Al5BN6 in R3, #146 | DFT (PBEsol) | cell volume per atom 9.6 A^3/atom
Zn2SSe in P3m1, #156, +2% [11-20] uniaxial strain | DFT-LDA (remark: without LO-TO splitting) | ω_max(Γ) 315 cm^-1
Sc2Y2AlN5 in C2/m | MACE-MPA-0+D3(BJ) (machine-learned potential) | isotropic shear modulus μ (Hill approximation) 123.2 GPa | polycrystalline Young's modulus (Hill) 302.5 GPa | Hill-averaged Poisson ratio 0.227 | longitudinal wave speed cL in a polycrystal 8.305 km s⁻¹ | polycrystalline shear wave velocity 4.934 km s⁻¹ | ΘD (elastic) 711.2 K
bismuth ruthenium oxide (BiRuO3) in R3c, #161 | DFT (PBE) | C33 156.6 GPa | C44 76.89 GPa | Hill-averaged Poisson ratio 0.338 | longitudinal wave speed cL in a polycrystal 4.848 km s⁻¹ | polycrystalline shear wave velocity 2.400 km s⁻¹ | ΘD (elastic) 345.6 K